Simulation summary

crystal	symmetry	case	functional	remark	result
the reactant complex of the gas-phase reaction MoCp2 + Si(OH)(NH2)3 → MoH(OSi(NH2)3)Cp2	-	triplet; second reactant: a molecular model of a silanol on nitride; surface modeled: silicon nitride	ωB97X-D3(BJ)	-	H-O distance (bond that the reaction breaks) 0.97 Å; H-O Mayer bond order (bond that the reaction breaks) 0.89; Mo-H distance (bond that the reaction forms) 2.75 Å; Mo-H Mayer bond order (bond that the reaction forms) 0.05; Mo-O distance (bond that the reaction forms) 3.72 Å; Mo-O Mayer bond order (bond that the reaction forms) 0.00
Ru	P63/mmc	H-O pair (interstitial H and interstitial O), 96-site supercell	r2SCAN meta-GGA	-	H-O distance (in the most stable configuration found) 4.14 Å
the gas-phase reaction Mo(CO)5 + Si(OH)(NH2)3 → MoH(OSi(NH2)3)(CO)5	-	second reactant: a molecular model of a silanol on nitride; surface modeled: silicon nitride	ωB97X-D3(BJ)	the path may end in a higher isomer of the product	H-O distance (broken bond, in the product) 3.65 Å; H-O Mayer bond order (broken bond, in the product) 0.00; Mo-H Mayer bond order (new bond in the product) 0.69
intermediate of the gas-phase silylation Cu(dmap)2 + SiH2Cl2 → Cu(SiHCl2)(dmap) + Hdmap	-	doublet, whose only reacting bonds are the old Cu-O and the new H-O; Hdmap: 1-dimethylamino-2-propanol, dmap: 1-dimethylamino-2-propoxide	ωB97X-D3(BJ)	-	H-O distance (bond that the reaction forms) 1.03 Å; H-O Mayer bond order (bond that the reaction forms) 0.73
reactant complex of the gas-phase protolysis Cu(P(CH3)3)(acac) + HCl → Cu(P(CH3)3)Cl + Hacac	-	singlet; Hacac: acetylacetone (enol), acac: acetylacetonate	ωB97X-D3(BJ)	-	H-O distance (bond that the reaction forms) 1.20 Å; H-O Mayer bond order (bond that the reaction forms) 0.44
product complex of the gas-phase silylation Sc(acac)3 + SiH4 → Sc(SiH3)(acac)2 + Hacac	-	singlet; Hacac: acetylacetone (enol), acac: acetylacetonate	ωB97X-D3(BJ)	-	H-O distance (bond that the reaction forms) 0.99 Å; H-O Mayer bond order (bond that the reaction forms) 0.90
Ta(CH3O)5 + N2H4 → Ta(NH2NH)(CH3O)4 + CH3OH TS (protolysis, gas phase)	-	singlet PES	ωB97X-D3(BJ)	-	H-O distance (forming bond) 1.12 Å; H-O Mayer bond order (forming bond) 0.59
gas-phase reaction Mo(CO)5 + Si(OH)(CH3)(OSiH3)2 → MoH(OSi(CH3)(OSiH3)2)(CO)5	-	second reactant: a molecular model of a silanol beside a methyl; surface modeled: a low-k organosilicate	ωB97X-D3(BJ)	the path may end in a higher isomer of the product	H-O distance (broken bond, in the product) 3.65 Å; H-O Mayer bond order (broken bond, in the product) 0.00; Mo-H Mayer bond order (new bond in the product) 0.69